Simulation summary

compound	symmetry	system	method	remark	result	observed
trigonal MgYIr2Ga2	P-3m1	-	vdW-DF3-opt2	-	computed band gap 0.00 eV	-
orthorhombic Ca2Pd3	Immm	-	r²SCAN+rVV10	-	computed band gap 0.00 eV	-
ScAlTa2O8	Cmmm	-	HSE06	-	V/N 11.0 Å3/atom	-
tetragonal In5P4As	I-4	-	PET-OMat-S (machine-learned potential)	-	second-order elastic constant C44 40.34 GPa; Voigt-Reuss-Hill Poisson ratio ν_VRH 0.270; Vickers hardness (empirical model) 4.576 GPa; longitudinal wave speed cL in a polycrystal 4.504 km/s; transverse sound velocity vt of the polycrystalline aggregate 2.527 km/s; Debye characteristic temperature from elastic data 278.9 K	-
monoclinic ZrPtS4	Cm	-	HSE06+D3(BJ)	doubtful	computed band gap 0.25 eV	-
AgAl	I41/amd	-	rVV10	doubtful	Fermi-surface average of vF 9.139 10⁵ m/s	-
orthorhombic Mg2ZnO3	Immm	-	HSE06	-	V/N 10.6 Å3/atom	-
anatase titanium dioxide	-	ε_[110] = +1.5%, uniaxial	PBEsol	-	computed lowest direct bandgap 2.378 eV	unstrained TiO2 (anatase, I41/amd): smallest direct gap 3.5 eV
tetragonal CsAgH3	I4/mmm	-	BEEF-vdW	-	conduction-band effective mass 1.11 m0	-
rhombohedral Ba4CaSe5	R-3m	cell parameters taken from Ba4CaTe5	HSE06	-	computed band gap 3.00 eV	-
orthorhombic Ba4SiGeO8	Pmn21	-	PBEsol	doubtful: the cell and its end members may not have kept one structure	mixing energy relative to Ba2SiO4 and Ba2GeO4 in the Pnma structure 3.156 meV per atom	-
rhombohedral RbBa2O6At	R-3	-	HISS+SOC	-	lowest optical phonon frequency at Γ (imaginary shown as negative) 71.65 cm^-1	-